Computed values

Task: estimate the LDA + Kubo-Greenwood on PBEsol geometries result for randomly placed Hf atoms on Al sites in Al in Fm-3m (2.9 per 100 lattice sites, atoms at rest, averaged over directions).
Answer: residual resistivity 13.1 μΩ cm and residual resistivity per defect concentration 4.5 μΩ cm per % of sites